Simulation summary

r2SCAN meta-GGA predicts that CaAg$_{2}$TiS$_{4}$ (space group I$\bar{4}$) has a density ρ of 3.648 g/cm^3, a mean nearest-neighbour distance of 2.401 Å, a lattice parameter along the a axis of 5.792 Å, a lattice constant c of 11.72 Å and an average nearest-neighbor distance at the 4-coordinate Ca site of 2.708 Å. r2SCAN meta-GGA predicts that BaSrI$_{2}$Br$_{2}$ (space group Pmn2$_{1}$) has a density ρ of 4.916 g/cm^3, a mean nearest-neighbour distance of 3.330 Å, a lattice parameter along the a axis of 4.994 Å, a lattice parameter b of 8.648 Å, a lattice constant c of 9.989 Å and a mean Ba–neighbor distance (9 nearest neighbors) of 3.501 Å. r2SCAN meta-GGA predicts that Mg$_{3}$Sc$_{3}$Cu$_{2}$ (space group P$\bar{6}$2m) has a density ρ of 3.456 g/cm^3, a mean nearest-neighbour distance of 2.835 Å, a lattice parameter along the a axis of 7.439 Å, a lattice constant c of 3.358 Å and an average nearest-neighbor distance at the 11-coordinate Cu site of 2.926 Å. r2SCAN meta-GGA gives Mo6RuAl (space group Pm-3) a density ρ of 9.598 g/cm^3, a mean nearest-neighbour distance of 2.540 Å, a lattice parameter along the a axis of 4.956 Å and an average nearest-neighbor distance at the 12-coordinate Ru site of 2.774 Å. r2SCAN meta-GGA gives Sr$_{2}$CdAu (space group Amm2) a density ρ of 6.233 g/cm^3, a mean nearest-neighbour distance of 3.146 Å, a lattice parameter along the a axis of 4.787 Å, a lattice parameter b of 4.509 Å, a lattice constant c of 11.96 Å and an average nearest-neighbor distance at the 2-coordinate Cd site of 2.909 Å. r2SCAN meta-GGA predicts that Ca$_{2}$NiPtIn$_{4}$ (space group Amm2) has a density ρ of 7.475 g/cm^3, a mean nearest-neighbour distance of 2.762 Å, a lattice parameter along the a axis of 7.715 Å, a lattice parameter b of 4.364 Å, a lattice constant c of 10.47 Å and an average nearest-neighbor distance at the 9-coordinate Pt site of 2.889 Å. r2SCAN meta-GGA gives BaAl$_{3}$Si (space group I4mm) a density ρ of 3.636 g/cm^3, a lattice parameter along the a axis of 4.587 Å, a lattice constant c of 10.69 Å and an average distance from the Al site to the atoms in its nearest-neighbour shell of 2.669 Å. r2SCAN meta-GGA gives Sc$_{2}$SeP (space group P6$_{3}$/mmc) a density ρ of 4.220 g/cm^3, a mean nearest-neighbour distance of 2.653 Å, a lattice parameter along the a axis of 3.773 Å, a lattice constant c of 12.76 Å and an average nearest-neighbor distance at the 6-coordinate P site of 2.604 Å. r2SCAN meta-GGA gives Hg5S2Se2Te (space group R3m) a density ρ of 7.681 g/cm^3, a mean nearest-neighbour distance of 2.627 Å, a lattice parameter along the a axis of 4.351 Å, a lattice constant c of 53.51 Å and an average nearest-neighbor distance at the 4-coordinate Hg site of 2.672 Å. r2SCAN meta-GGA predicts that LuScBiTe (space group P1) has a density ρ of 8.386 g/cm^3, a mean nearest-neighbour distance of 2.996 Å, a lattice parameter along the a axis of 7.385 Å, a lattice parameter b of 7.405 Å, a lattice constant c of 7.406 Å and a mean Sc–neighbor distance (6 nearest neighbors) of 3.000 Å. r2SCAN meta-GGA predicts that LiYOS (space group P4/nmm) has a density ρ of 3.823 g/cm^3, a mean nearest-neighbour distance of 2.316 Å, a lattice parameter along the a axis of 3.826 Å, a lattice constant c of 8.542 Å and an average nearest-neighbor distance at the 4-coordinate Y site of 2.220 Å. r2SCAN meta-GGA predicts that Pt2SiGe (space group Pmc21) has a density ρ of 12.91 g/cm^3, a mean nearest-neighbour distance of 2.429 Å, a lattice parameter along the a axis of 3.660 Å, a lattice parameter b of 6.051 Å, a lattice constant c of 5.701 Å and a mean Si–neighbor distance (8 nearest neighbors) of 2.660 Å. r2SCAN meta-GGA predicts that LiPd$_{2}$In (space group Fm$\bar{3}$m) has a density ρ of 8.949 g/cm^3, a mean nearest-neighbour distance of 2.722 Å, a lattice parameter along the a axis of 6.286 Å and an average nearest-neighbor distance at the 8-coordinate Li site of 2.722 Å. DFT (PBEsol) predicts that CsNaLi2Sn2S4 (space group Cm) has a density ρ of 3.349 g/cm^3, a mean nearest-neighbour distance of 2.588 Å, a lattice parameter along the a axis of 19.33 Å, a lattice parameter b of 3.923 Å, a lattice constant c of 7.419 Å and a cell angle beta (conventional cell) of 109.3 °. r2SCAN meta-GGA gives Pd3Co2CuIn6 (space group R-3) a density ρ of 8.710 g/cm^3, a mean nearest-neighbour distance of 2.613 Å, a lattice parameter along the a axis of 6.955 Å, a lattice constant c of 16.24 Å and an average nearest-neighbor distance at the 8-coordinate Co site of 2.636 Å. HSE06 hybrid DFT gives Rb$_{2}$YScS$_{4}$ (space group P2/m) a density ρ of 3.477 g/cm^3, a mean nearest-neighbour distance of 2.820 Å, a lattice parameter along the a axis of 6.857 Å, a lattice parameter b of 3.961 Å, a lattice constant c of 7.950 Å and a cell angle beta (conventional cell) of 106.7 °. r2SCAN meta-GGA gives Lu$_{2}$NiZn (space group Amm2) a density ρ of 9.905 g/cm^3, a mean nearest-neighbour distance of 2.705 Å, a lattice parameter along the a axis of 4.303 Å, a lattice parameter b of 3.605 Å, a lattice constant c of 10.24 Å and an average nearest-neighbor distance at the 7-coordinate Lu site of 2.885 Å. r2SCAN meta-GGA predicts that Cd$_{2}$Mg$_{4}$S$_{5}$O (space group Cm) has a density ρ of 3.216 g/cm^3, a mean nearest-neighbour distance of 2.314 Å, a lattice parameter along the a axis of 20.45 Å, a lattice parameter b of 3.920 Å, a lattice constant c of 6.803 Å and a cell angle beta (conventional cell) of 109.3 °. r2SCAN meta-GGA gives SnPb2ZnSeTe3 (space group Pm) a density ρ of 6.795 g/cm^3, a mean nearest-neighbour distance of 2.786 Å, a lattice parameter along the a axis of 7.699 Å, a lattice parameter b of 4.434 Å, a lattice constant c of 7.764 Å and a cell angle beta (conventional cell) of 102.2 °. r2SCAN meta-GGA predicts that Zr2Ta2SiGe (space group Imma) has a density ρ of 9.696 g/cm^3, a mean nearest-neighbour distance of 2.750 Å, a lattice parameter along the a axis of 5.433 Å, a lattice parameter b of 5.433 Å, a lattice constant c of 14.97 Å and a mean Ge–neighbor distance (9 nearest neighbors) of 2.789 Å. r2SCAN meta-GGA gives MnSn$_{2}$ (space group P4/mmm) (remark: not the ground state) a density ρ of 6.749 g/cm^3, a mean nearest-neighbour distance of 2.860 Å, a lattice parameter along the a axis of 4.733 Å, a lattice constant c of 3.212 Å and an average nearest-neighbor distance at the 6-coordinate Sn site of 2.977 Å. r2SCAN meta-GGA predicts that In$_{2}$Se (space group P$\bar{3}$m1) has a density ρ of 6.179 g/cm^3, a mean nearest-neighbour distance of 2.949 Å, a lattice parameter along the a axis of 4.156 Å, a lattice constant c of 5.544 Å and an average nearest-neighbor distance at the 6-coordinate Se site of 2.949 Å. In the lab, In2Se (phase not stated) shows a density of 6.17 g/cm³. r2SCAN meta-GGA gives CsRbCaCl$_{2}$Br$_{2}$ (space group I4mm) a density ρ of 3.172 g/cm^3, a mean nearest-neighbour distance of 2.984 Å, a lattice parameter along the a axis of 5.369 Å, a lattice constant c of 17.77 Å, a mean Rb–neighbor distance (9 nearest neighbors) of 3.691 Å and a mean Cs–neighbor distance (9 nearest neighbors) of 3.729 Å. HSE06 hybrid DFT gives SrBaNH (space group R3m) a density ρ of 4.577 g/cm^3, a mean nearest-neighbour distance of 2.686 Å, a lattice parameter along the a axis of 3.882 Å, a lattice constant c of 20.01 Å and an average nearest-neighbor distance at the 6-coordinate Ba site of 2.894 Å.